a-InGaZnO<sub>4</sub> cooled at a rate of 270 × 10¹² K/s, Zn atom (neighbours O at 1.83, 1.86 and 2.00 Å; nearest metal Ga at 3.02 Å; 4.0 Å from the defect) at an O vacancy (charge +1; the missing O was bonded to 1 Ga and 2 Zn; nearest metals Ga at 1.6 Å, Zn at 2.0 Å, Zn at 2.4 Å, Ga at 2.7 Å and Ga at 2.7 Å) | r2SCAN (remark: not checked against measurements; a learned potential made the glass; the isotropic part lacks core polarization; this form is never the stable one in HSE06) | isotropic value of the ⁶⁷Zn hyperfine A tensor: 23.6 MHz | principal ⁶⁷Zn HFCC (smallest in magnitude): 23.1 MHz | principal ⁶⁷Zn HFCC (middle in magnitude): 23.4 MHz | ⁶⁷Zn hyperfine principal value (largest in magnitude): 24.2 MHz